Simulation summary

When trigonal GaInPAs (No. 156) (uniaxially strained by +2.25% along [0001]) is calculated with DFT-LDA, the cell volume per atom is 23.9 Å³ per atom. When trigonal MoWS₃Se (No. 156) ((0001) biaxial strain, ε = +0.8%) is calculated with GFN1-xTB (tight binding), the cell volume per atom is 18.0 Å³ per atom. When orthorhombic FeCuSeTe (No. 25) ((001) biaxial strain, ε = -0.8%) is calculated with DFT-LDA, the magnetic moment per atom is 0.00 μB per atom. We ran rev-vdW-DF2 on orthorhombic Pb₈SSe₇ (No. 47) (remark: doubtful) and found that its CBM effective mass is 0.13 m0. We ran r²SCAN on Ga2TeS (Fmmm) and found that its D_calc is 4.862 g cm⁻³, its mean distance to the closest neighbouring atom is 2.616 angstrom, its a-axis length is 6.451 angstrom, its unit-cell parameter b is 11.08 angstrom, its c-axis lattice parameter is 11.43 angstrom and its mean distance between the Ga site and its first-shell neighbors is 3.173 angstrom. We ran GGA-PBEsol on orthorhombic AlInAsSb (No. 25) and found that its Hill shear modulus is 27.17 GPa and its polycrystalline Young's modulus (Hill) is 69.88 GPa. When hexagonal Li₂Ba (No. 191) is calculated with GGA-PBEsol, the cell volume per atom is 36.1 Å³ per atom. We ran GGA-PBEsol on rhombohedral KAsO₂ (No. 166) and found that its Hill shear modulus is 50.31 GPa, its polycrystalline Young's modulus (Hill) is 128.4 GPa, its single-crystal elastic constant C11 is 172.1 GPa, its single-crystal elastic constant C12 is 62.70 GPa and its single-crystal elastic constant C13 is 56.67 GPa.